Calculated properties

According to r2SCAN+D3(BJ), Zn substituting for Cd in MgCdHg2Se4 (I-42m) (1 in 4) has a substitution energy of -0.1 eV.